Calculated properties

Crystal; Symmetry; System; Method; Remark; Result; experiment
ordered Ge0.5Si0.5O2; P-42_1m, No. 113; (100) slab, 4.4 Å film; DFT-PBEsol; doubtful: it includes the strain energy of another functional's geometry; surface formation energy 0.64 J m-2; -
monoclinic HfO2; -; -; PW91; doubtful: it includes the strain energy of another functional's geometry; formation energy per atom -3.67 eV/atom; formation enthalpy -1144.7 kJ/mol (monoclinic, 298 K)
GeCSi8; P1; -; DFT-PBE; -; "mass per unit volume 2.803 g/cm^3; average nearest-neighbor distance ⟨d_NN⟩ 2.167 Å; a-axis length 6.470 Å; unit cell dimension b 7.486 Å; unit-cell parameter c 8.302 Å; average distance between Ge and its 4 nearest neighbours 2.383 Å"; -
rutile-type ZrO2; P42/mnm; neutral Zr vacancy, 24-atom cell; DFT-PBE; -; "total magnetic moment per cell 3.999 μ_B; maximum atom-resolved spin moment 0.611 μ_B"; -
AlSb; -; slab model of the (11-20) surface, about 11 Å thick, with As for the outermost Sb; DFT-HSE06; -; calculated E_g^dir 1.971 eV; -
AgI; I-4m2; under +3% of biaxial strain in the (001) plane; DFT-HSE06; -; "calculated largest spacing between adjacent energy levels near the Fermi level 2.466 eV; calculated energy separation between the highest filled and lowest empty states 2.466 eV"; unstrained AgI (phase not stated): band gap 2.8 eV (direct)
Fe2AlB2; Cmmm, No. 65; (100) slab, 4.3 Å film; DFT-PBEsol; -; work function Φ 4.78 eV; -
WSeS; P-6m2, No. 187; substitutional tellurium impurity at the sulfur site, 1 in 8; DFT (LDA); doubtful: it includes the strain energy of another functional's geometry; energy of substitution 1.40 eV; -
cobalt blue (CoAl2O4); -; neutral cobalt antisite on the aluminum site, 28-atom cell, from the pure elements; AM05; doubtful: it includes the strain energy of another functional's geometry; formation enthalpy 4.66 eV; -
ordered LiMg0.5Hg0.5; P4/mmm, No. 123; -; DFT-PBE; -; bulk modulus B 30 GPa; -
Hf6FeSb2; P-62m, No. 189; -; SCAN; -; atomic volume 19.9 Å³ per atom; -
ordered Si0.5Ge0.5; Pmm2, No. 25; substitutional carbon impurity at the germanium site (site 3 of 4), 1 in 12; DFT (LDA); -; "a-axis length 3.838 Å; unit cell dimension b 11.48 Å; unit-cell parameter c 5.370 Å; mean dopant-site bond length (CN = 4) 2.014 Å; change in cell volume per atom -5.127 %"; -